Simulation summary

[HSE] diamond-cubic germanium, Cr substitutional, at the measured lattice, charge 0, spin 1, about Td symmetry, nucleus: Ge with 3 Ge at 2.45 Å and 1 Cr at 2.48 Å, 2.48 Å from the atom with the most spin, mean of 4 alike (remark: may be spin-contaminated; the isotropic part lacks core polarization): isotropic component of the germanium-73 hyperfine tensor = 40.6 MHz, ⁷³Ge axial hyperfine parameter b (defined by A∥ = a + 2b) = 5.15 MHz
[ωB97M-V/C-PCM//B3LYP-D4] the aqueous cleavage of the Ge-Ge bond of Ge(OH)-Ge at a corner of a ten-atom cage cut from germanium and capped with H, as on a (111) face (a cluster model of germanium) by water, 3 further explicit waters, in pure water, associative path (remark: this method missed its lab check; no saddle was found, so a constrained structure stands in for it; in ωB97M-V/SMD it lies below a neighboring minimum, so is no barrier from that side): G_rel of the second TS (Ge–Ge bond rupture, 25 °C, zero at the isolated reactants) = 139.9 kJ mol⁻¹